DFT results

formula & symmetry & case & functional & remark & result \\
\hline
KNaMg2P2 & P4mm & neutral P vacancy (site 1 of 2), 24-atom cell & PBEsol+D3(BJ) & doubtful & net spin magnetization integrated over the cell 0.000 μB; maximum site-projected spin moment 0.000 μB \\
(101)-oriented tetragonal Ta-W-Mo compound TaW₄Mo₅ surface & #123 & 9.3 Å thick layer & r²SCAN & - & WF 3.86 eV \\
rhombohedral MgZn₄S₃Te₂ & #160 & - & GGA-PBEsol & doubtful: the gap is so narrow that the bands may be inverted & electron effective mass m* 0.13 mₑ \\
cubic copper nickel telluride Cu₃NiTe₄ & #215 & Br on the Te site (BrTe), on 1 of 16 sublattice sites & HSE & - & DOS within ~0.4 eV of EF 0.457 states/eV per atom \\
Sr5PbTe6 & P-31m & - & SevenNet-l3i5 (machine-learned potential) & - & average volume per atom 38.4 Å³ per atom \\
(010)-oriented orthorhombic tantalum niobium manganese boride TaNbMnB₄ surface & #44 & 6.4 Å thick layer & r²SCAN & doubtful & surface energy γ 3.48 J/m2 \\
monoclinic Y-Fe-Ni compound YFe₄Ni₈ & #12 & neutral O interstitial (Oᵢ), supercell size: 26 atoms, reference: pure elements & GGA-PBEsol & doubtful: it relaxed to a cell whose proportions differ from the given one's by over 8% & E_f -1.03 eV \\
BaSrPtZn & R3m & - & SevenNet-0 (machine-learned potential) & - & formation enthalpy -0.68 eV/atom \\